Computed values

formula	symmetry	method	remark	result
orthorhombic Rb3Mn2Pd2F12	Cmmm	r²SCAN+U	-	maximum local magnetic moment 3.63 Bohr magnetons; μ_0M_s 0.00 T; Fermi-level spin polarization magnitude 0.0 %; energy change from FM to the most stable non-FM ordering -91 meV per magnetic atom
tetragonal BaPaUO6	P4/nmm	r²SCAN+U	the magnetic order is undecided	maximum local magnetic moment 0.89 Bohr magnetons; μ_0M_s 0.00 T; energy change from FM to the most stable non-FM ordering 0.0 meV per magnetic atom